Computed values

Dy4NiGa12 (Im-3m) by r²SCAN => room-temperature resistivity 26.0 micro-ohm cm
Ir4Si5 (P21/m) by r²SCAN => room-temperature resistivity 31.0 micro-ohm cm
Sc2MgIr4Ga (P4/mmm) by r²SCAN => room-temperature resistivity 6.1 micro-ohm cm
Hf3Si2 (P4/mbm) by r²SCAN => room-temperature resistivity 35.0 micro-ohm cm